Computed values

WC run on L10 PtZn in P4/mmm, +1% biaxial strain in the (001) plane finished: density of electronic states g(E) within roughly 0.2 eV on either side of the Fermi level = 0.210 states/eV per atom, ⟨v_F⟩ = 11.19 10⁵ m/s
PBE run on LiHgC12 (lithium mercury carbide) in P6/mmm, No. 191 (remark: doubtful) finished: V/N = 14 Å³ per atom
LDA run on PbAl2SnO6 in P4/mmm finished: density of electronic states g(E) within roughly 0.2 eV on either side of the Fermi level = 0.243 states/eV per atom
GW (G₀W₀@PBE) run on KNaLi2Se2 (potassium sodium lithium selenide) in P4mm, No. 99, -1% biaxial strain parallel to (001) finished: theoretical band gap E_g = 3.6 eV
PBE run on Ga7AlP3As5 in Cm, No. 8, -0.8% biaxial strain parallel to (001) finished: theoretical lowest direct band-gap energy E_dir = 0.982 eV
PET-OMat-S (machine-learned potential) run on CaNi2GaSi in I4mm finished: modulus of rigidity (Hill average) = 29.65 GPa, Young's modulus (Voigt–Reuss–Hill average) = 79.88 GPa, elastic tensor component C11 = 134.4 GPa, elastic tensor component C12 = 36.77 GPa, elastic tensor component C13 = 82.64 GPa, elastic tensor component C33 = 123.5 GPa
PBEsol run on cubic potassium hexachlorostannate(IV) in Fm-3m, No. 225 finished: ΔH_f = -1.5 eV/atom; vs lab value: formation enthalpy = -1518 kJ/mol, or -1.748 eV/atom (single crystal, 298 K)
PW91 run on intermetallic WMn in Cmmm, No. 65 finished: density of electronic states g(E) within roughly 0.2 eV on either side of the Fermi level = 0.867 states/eV per atom, ⟨v_F⟩ = 4.574 10⁵ m/s, spin polarisation of the electronic states near the Fermi level = 37.56 %, largest local magnetic moment (spin contribution) = 1.401 μ_B